{"formula": "KReCl4F2", "sg": "I4/mmm", "xc": "SevenNet-0 (machine-learned potential)", "remark": "doubtful: the cell and its end members may not have kept one structure", "mixing enthalpy with respect to Fm-3m KReF6 and Fm-3m KReCl6 [meV/atom]": 4.164}